Simulation summary

HSE06-D3(BJ)//r²SCAN+rVV10 predicts that the reaction Mg* + F* + CH4(g) → Mg(CH3)* + HF(g) at a top Mg atom (originally bonded to 3 O and 3 F) on fluorinated MgO(111), with 13.1 F per nm² (1.22 nm² surface cell) (remark: not checked against measurements) has a reaction energy of the ligand's uptake of 2.95 eV.